Computed values

crystal & system & functional & remark & result \\
\hline
bare Cu(111) & reaction [C5H7O2]* + Hf(OiPr)4 → OiPr* + [C5H7O2]Hf(OiPr)3* (Hf(OiPr)4 = tetraisopropoxohafnium) at a full inhibitor layer of acetylacetone (enol) (bound by Hacac → C5H7O2* + ½ H2; 2.7 per nm²), 1.48 nm² cell & r2SCAN+rVV10 & an unconfirmed saddle & shorter reacting Hf-O distance at the transition state 2.13 angstrom; reacting Hf-O distance at the transition state (longer of two) 3.05 angstrom; reacting O-Cu distance at the transition state 2.08 angstrom \\
Si2Cl6 adsorbed on bare TiN(100) & coverage 0.86 per nm², intact & r2SCAN+rVV10 & partly dissociated, with a bond stretched by over 18% & minimum Si-Ti distance between adsorbate Si and surface Ti 2.70 angstrom; minimum Cl-Ti distance between adsorbate Cl and surface Ti 2.43 angstrom; minimum Si-N distance between adsorbate Si and surface N 1.84 angstrom; largest Si-Si bond length change, adsorbed minus free molecule 0.475 angstrom; largest change in Si-Cl bond length on adsorption 0.441 angstrom \\
zinc-blende BP & Si dopant on a P site ($\mathrm{Si_{P}}$), charge state -1, free-carrier scattering neglected, defect concentration 1 × 10²⁰ cm⁻³ & r2SCAN + T-matrix and Boltzmann transport & this method missed its lab check on dopants that give free carriers; the change in the bonds probably reaches beyond the atoms calculated & reduction in lattice thermal conductivity at 300 K 5.9 %; increase in thermal resistivity at 300 K 0.13 m K/kW \\
Mo (110), bare & full inhibitor layer of 1,3-diisopropylimidazol-2-ylidene (bound by IiPr → C9H15N2* + ½ H2), grafting density 2.0 molecules/nm², 1.54 nm² simulation cell & r2SCAN+rVV10 & this method missed its lab check on layers' densities and losses & reaction energy per molecule, averaged over the layer -2.94 eV; reaction energy for re-adsorption of the most weakly bound molecule -2.35 eV \\
bare amorphous HfO$_{2}$ surface & MoCl5 adsorbed on a full inhibitor layer of aniline (bound by aniline → C6H6N* + H*; 1.7 per nm²), lateral cell area 1.19 nm², under 10 Pa of gas & transition-state theory on optB88-vdW//r2SCAN+rVV10 & not checked against measurements; one patch of a glass that a learned potential made; with estimated vibrations & log10 of the equilibrium site occupancy (fraction of sites) by the intact molecule at 400 °C, neglecting reactions 0.0 \\
gas-phase reaction Te(NiPr2)2 → TeH(NiPr2) + iPrN=CMe2 & - & ωB97M(2)//PBE0-D3(BJ) & not checked against measurements & heat of reaction at 298 K (ΔH, negative if exothermic) 47.1 kJ mol⁻¹ \\
elementary step Al(C$_{2}$H$_{5}$)$_{2}$* + ScCl$_{3}$* → Al(C$_{2}$H$_{5}$)$_{2}$Cl* + ScCl$_{2}$* on Al/Sc-terminated Al$_{3}$Sc(111) & - & optB88-vdW//rev-vdW-DF2 & this method puts whole depositions too far uphill & energy of reaction with all species adsorbed separately 0.71 eV \\
gaseous TaCl2Br3 & name: tribromodichlorotantalum & ωB97X-D3(BJ) & - & Ta partial atomic charge (Hirshfeld) 0.53 e; lowest Hirshfeld (stockholder) charge at any one chlorine centre -0.15 e; most positive Hirshfeld charge on a single Cl atom -0.10 e; lowest Hirshfeld (stockholder) charge at any one bromine centre -0.14 e; most positive Hirshfeld charge on a single Br atom -0.07 e \\
isolated neutral Lu–Au atom pair & lowest potential curve found, separated-atom asymptote set to zero & scalar-relativistic LDA & not checked against measurements & energy relative to the separated atoms at R = 1.6 Å 15.01 eV; energy relative to the separated atoms at R = 1.8 Å 3.297 eV; energy relative to the separated atoms at R = 2 Å -1.701 eV; energy relative to the separated atoms at R = 2.2 Å -3.745 eV \\
isolated neutral Zn–Ga atom pair & lowest potential curve found, separated-atom asymptote set to zero & scalar-relativistic ωB97M-V & not checked against measurements & energy relative to the separated atoms at R = 2 Å 1.171 eV; energy relative to the separated atoms at R = 2.2 Å 0.293 eV; energy relative to the separated atoms at R = 2.4 Å -0.074 eV \\
alpha-cristobalite SiO$_{2}$ (101) surface, single silanol coverage 4.9 /nm² & reaction O-Hf(NEtMe)(OH)2* + H2O → O-Hf(OH)3* + HNEtMe (co-reactant's ligand exchange; following O-H* + Hf(NEtMe)4 → O-Hf(NEtMe)3* + HNEtMe and then O-Hf(NEtMe)3* + H2O → O-Hf(NEtMe)2(OH)* + HNEtMe and then O-Hf(NEtMe)2(OH)* + H2O → O-Hf(NEtMe)(OH)2* + HNEtMe; the grafted Hf is bonded to one O and one OH of the surface), cell cross-section 1.63 nm² parallel to the surface & ωB97M-V//r2SCAN+rVV10 & not checked against measurements & adsorption energy before reaction (negative if bound) -0.73 eV; net reaction energy including product desorption, from separated reactants to separated products -0.57 eV; E$_{rxn}$ with the gaseous product still adsorbed, relative to the separated reactants -1.68 eV; energy of desorption of the gaseous product 1.12 eV \\
bare monoclinic ZrO2(-111) & ordered monolayer of the phosphonic acid C12H27O3P (R-PO(OH)2 → RPO3H* + H*, R = dodecyl, H* on a surface anion), 2.25 molecules per nm², 1 per cell & optB88-vdW on rev-vdW-DF2 geometries & this kind of calculation missed its lab check; such changes were mostly too negative; protons moved, so the layer isn't quite the equation's product & work function change upon coating (vacuum level shift, no band bending) -1.04 eV \\
carbon outdiffusion at the iridium (111) surface & 1.7 C atoms/nm², from the lowest-energy site at a depth of 2.15–4.3 Å to the lowest-energy site within 2.15 Å below the surface & RPBE + harmonic transition-state theory on rescaled rev-vdW-DF2 geometries and vibrations & - & lg(k/s⁻¹) at 200 °C -10.7; lg(k/s⁻¹) at 300 °C -6.6; lg(k/s⁻¹) at 400 °C -3.7 \\
gaseous WO2F & name: fluorodioxotungsten & ωB97X-D3(BJ) & - & centre-to-ligand W–O distance 1.697 angstrom; W-F internuclear distance 1.873 angstrom; F–W–O angle 120 °; angle between two W–O bonds 111 ° \\
YClI⁺ formation from gas-phase YCl$_{2}$I (e⁻ + YCl$_{2}$I → YClI⁺ + Cl + 2e⁻) & - & CCSD(T)//ωB97X-D3(BJ) & not checked against measurements & thermochemical threshold E$_{th}$(0 K) 11.89 eV \\
amorphous Al$_{2}$O$_{3}$ bearing 7.2 fluorine atoms per square nanometer & surface Al atom (bonded to 3 O and F, and to Cl of the adsorbate; 3.0 Å below the adsorbate-free surface's top heavy atom) beside intact adsorbed TiCl4, adsorbate coverage of 0.90 per nm² & r2SCAN on r2SCAN+rVV10 geometries & one small patch, and a learned potential made the glass; the surface is metastable, as it has a lower form; partly dissociated, with a bond stretched by over 18%; a bond of the surface opens & Al Bader charge (ground state) 2.49 e; final-state Bader charge of Al, including the core-hole charge 2.90 e \\